{"formula": "Ti2N", "sg": "P4_2/mnm", "case": "Br trapped at a vacancy of Ti, Br with 4 N and 5 Ti neighbors", "xc": "r²SCAN", "Bader charge of Br [e]": -0.82, "Bader volume of Br [Å³]": 20.0}
{"formula": "surface-hydroxylated m-HfO2(-111) (2.3 OH_t and 2.3 OH_br per nm²)", "case": "Br atom (bonded to Si) of intact adsorbed SiBr4, surface coverage 0.76 nm⁻²", "xc": "r2SCAN on r2SCAN+rVV10 geometries", "remark": "partly dissociated, with a bond stretched by over 18%; at best metastable, as a reacted form is lower", "Bader charge of Br (ground state) [e]": -0.66, "Bader charge of Br (with the core hole, counting its charge) [e]": 0.05, "adsorbate's gain of Bader electrons with the core hole (which overstates the charge transfer)": 0.19}
{"formula": "O-precovered Ru(0001) (0.25 ML, hcp sites, 2×2)", "case": "Br atom (in Br3Ti; bonded to Ti, and to Ru of the surface) of reacted TiBr4 (split into Br3Ti (on O and Ru) and Br (on Ru)), surface coverage 0.99 nm⁻²", "xc": "r2SCAN on r2SCAN+rVV10 geometries", "remark": "other products may be lower", "Bader charge of Br (ground state) [e]": -0.45, "Bader charge of Br (with the core hole, counting its charge) [e]": 0.04, "adsorbate's gain of Bader electrons with the core hole (which overstates the charge transfer)": 0.64}